Simulation summary

HSEsol run on TiMo7 in R-3m, no. 166, point defect V_Ti^{×}, calculated in a cell of 32 atoms finished: density of states within about 0.4 eV of the Fermi energy = 0.515 states/eV per atom
HISS run on Pt5Cu2Ga in Pbam, no. 55 finished: density of states within about 0.4 eV of the Fermi energy = 0.384 states/eV per atom